DFT results

SiC (silicon carbide) (P-6m2, hexagonal)
functional: PW91
remark: doubtful: it includes the strain energy of another functional's geometry
E_f: 1.1 eV atom⁻¹
lab value: SiC (cubic, beta, F-43m): formation enthalpy = -65.3 kJ/mol (298.15 K)

FeNiBi2O8 (Imm2, orthorhombic)
functional: DFT (r2SCAN)
magnetic moment: 0.5 Bohr magnetons per atom